Computed values

* the product complex of the gas-phase ligand exchange Cu(iPr-amd) + AlI3 → CuI + Al(iPr-amd)I2, singlet; iPr-amd: N,N'-diisopropylacetamidinate: ωB97X-D3(BJ) distance between the Cu and N atoms whose bond is broken in the reaction 2.84 Å, copper-nitrogen bond order from Mayer analysis for the bond that the reaction breaks 0.00, distance between the Al and I atoms whose bond is broken in the reaction 4.96 Å, aluminum-iodine bond order from Mayer analysis for the bond that the reaction breaks 0.00, Cu–I separation for the bond created by the reaction 2.41 Å, bond order (Mayer) of the Cu–I bond formed on going from reactants to products 0.95
* the reactant complex of the gas-phase protolysis Cu(iPr-amd) + HN(CH3)2 → Cu(N(CH3)2) + HiPr-amd, singlet; HiPr-amd: N,N'-diisopropylacetamidine, iPr-amd: N,N'-diisopropylacetamidinate: ωB97X-D3(BJ) distance between the Cu and N atoms whose bond is broken in the reaction 1.89 Å, copper-nitrogen bond order from Mayer analysis for the bond that the reaction breaks 0.81, distance between the H and N atoms whose bond is broken in the reaction 1.02 Å, hydrogen-nitrogen bond order from Mayer analysis for the bond that the reaction breaks 0.94, Cu–N separation for the bond created by the reaction 1.96 Å, bond order (Mayer) of the Cu–N bond formed on going from reactants to products 0.51
* reactant complex of the gas-phase ligand exchange Cu(iPr-amd) + SiH2I2 → CuI + SiH2IN(C(CH3)(NCH(CH3)2))(CH(CH3)2), singlet; iPr-amd: N,N'-diisopropylacetamidinate: ωB97X-D3(BJ) distance between the Cu and N atoms whose bond is broken in the reaction 1.99 Å, copper-nitrogen bond order from Mayer analysis for the bond that the reaction breaks 1.06, distance between the Si and I atoms whose bond is broken in the reaction 2.41 Å, silicon-iodine bond order from Mayer analysis for the bond that the reaction breaks 1.16, Cu–I separation for the bond created by the reaction 3.36 Å, bond order (Mayer) of the Cu–I bond formed on going from reactants to products 0.07